Calculated properties

At the PBEsol + Boltzmann transport with a constant mean free path level, CuZr4P in P4/mcc (at the r2SCAN equilibrium geometry) (remark: the same calculation in r2SCAN missed its lab check) shows an apparent carrier density from the size of the mean Hall coefficient at 295 K of 4.32 ×10²² cm⁻³ and a Hall mobility at 295 K per nm of mean free path of 0.881 cm²/(V s).
According to HSE06 + Boltzmann transport with a constant mean free path, Al2Sr3Ge2 in Immm (r2SCAN-relaxed structure, a < b < c) (remark: the same calculation in r2SCAN missed its lab check; so anisotropic that a polycrystal's value can lie far from the mean) has an apparent carrier density from the size of the mean Hall coefficient at 295 K of 5.63 ×10²² cm⁻³ and a Hall mobility at 295 K per nm of mean free path of 0.251 cm²/(V s).
According to HSE06 + Boltzmann transport with a constant mean free path, Be2CaGe2 in P4/nmm (at the r2SCAN equilibrium geometry) (remark: the same calculation in r2SCAN missed its lab check; so anisotropic that a polycrystal's value can lie far from the mean) has an apparent carrier density from the size of the mean Hall coefficient at 295 K of 1.24 ×10²² cm⁻³ and a Hall mobility at 295 K per nm of mean free path of 2.32 cm²/(V s).
According to r2SCAN + spin-orbit coupling + Boltzmann transport with a constant mean free path, Ga12PdY4 in Im-3m (at the r2SCAN equilibrium geometry) (remark: the same calculation in r2SCAN missed its lab check) has an apparent carrier density from the size of the mean Hall coefficient at 295 K of 0.775 ×10²² cm⁻³ and a Hall mobility at 295 K per nm of mean free path of 3.01 cm²/(V s).
According to r2SCAN + Boltzmann transport with a constant mean free path, Sn5Rh3Y2 in Cmc2_1 (DFT-r2SCAN optimised structure, a0 < c0 < b0) (remark: this method missed its lab check; so anisotropic that a polycrystal's value can lie far from the mean) has an apparent carrier density from the size of the mean Hall coefficient at 295 K of 0.997 ×10²² cm⁻³ and a Hall mobility at 295 K per nm of mean free path of 2.74 cm²/(V s).
According to PBEsol + Boltzmann transport with a constant mean free path, cubic Laves phase Pt2Na (at the r2SCAN equilibrium geometry) (remark: the same calculation in r2SCAN missed its lab check) has an apparent carrier density from the size of the mean Hall coefficient at 295 K of 3.55 ×10²² cm⁻³ and a Hall mobility at 295 K per nm of mean free path of 1.33 cm²/(V s).
At the LAK + Boltzmann transport with a constant mean free path level, Ag2LiGe in Fm-3m (at the r2SCAN equilibrium geometry) (remark: the same calculation in r2SCAN missed its lab check) shows an apparent carrier density from the size of the mean Hall coefficient at 295 K of 3.02 ×10²² cm⁻³ and a Hall mobility at 295 K per nm of mean free path of 1.78 cm²/(V s).
According to PBEsol + Boltzmann transport with a constant mean free path, Ni3S2 in R32 (r2SCAN structure) (remark: the same calculation in r2SCAN missed its lab check) has an apparent carrier density from the size of the mean Hall coefficient at 295 K of 6.08 ×10²² cm⁻³ and a Hall mobility at 295 K per nm of mean free path of 0.538 cm²/(V s).
At the PBEsol + Boltzmann transport with a constant mean free path level, LiGe in I41/amd (r2SCAN structure) (remark: the same calculation in r2SCAN missed its lab check) shows an apparent carrier density from the size of the mean Hall coefficient at 295 K of 1.41 ×10²² cm⁻³ and a Hall mobility at 295 K per nm of mean free path of 2.46 cm²/(V s).
At the r2SCAN + spin-orbit coupling + Boltzmann transport with a constant mean free path level, YRe4Si2 in P42/mnm (r2SCAN structure) (remark: the same calculation in r2SCAN missed its lab check; so anisotropic that a polycrystal's value can lie far from the mean) shows an apparent carrier density from the size of the mean Hall coefficient at 295 K of 7.44 ×10²² cm⁻³ and a Hall mobility at 295 K per nm of mean free path of 0.479 cm²/(V s).
At the LAK + Boltzmann transport with a constant mean free path level, CrB-type yttrium monosilicide in Cmcm (at the r2SCAN equilibrium geometry, lattice constants ordered c < a < b) (remark: the same calculation in r2SCAN missed its lab check; so anisotropic that a polycrystal's value can lie far from the mean) shows an apparent carrier density from the size of the mean Hall coefficient at 295 K of 4.88 ×10²² cm⁻³ and a Hall mobility at 295 K per nm of mean free path of 0.715 cm²/(V s).
At the PBEsol + Boltzmann transport with a constant mean free path level, LaRh2P2 in P4/nmm (r2SCAN structure) (remark: the same calculation in r2SCAN missed its lab check; so anisotropic that a polycrystal's value can lie far from the mean) shows an apparent carrier density from the size of the mean Hall coefficient at 295 K of 1.10 ×10²² cm⁻³ and a Hall mobility at 295 K per nm of mean free path of 3.03 cm²/(V s).